Computed values

compound & case & method & remark & nuclear quadrupole coupling constant C_Q of ¹⁷O [MHz] & EFG asymmetry parameter η \\
\hline
amorphous InGaZnO4 & O atom (neighbours Ga at 1.84 Å (which has 4 O), Ga at 1.88 Å (4 O), In at 2.29 Å (6 O), Zn at 2.39 Å (5 O); 3.27 Å from the defect) at interstitial H (charge -1; as H on metal; nearest metals Ga at 1.5 Å, Zn at 2.3 Å, Ga at 2.5 Å, Ga at 2.9 Å and Zn at 3.0 Å) & r²SCAN & such values missed their lab check; a learned potential made the glass; the structure isn't a minimum in HSE06; usually not the lowest form at this charge; the sign means little, as η is near 1 & -3.56 & 0.89 \\